{"formula": "NaLiCuPS4", "sg": "I-4", "xc": "GGA-PBEsol", "remark": "doubtful: the cell and its end members may not have kept one structure", "energy of mixing from Na2CuPS4 and Li2CuPS4 in the I-4 structure [meV/atom]": -12.78}